crystal & symmetry & method & formation enthalpy [eV atom⁻¹] \\
\hline
Sr2Sb2O7 & Imma & r2SCAN & -2.33 \\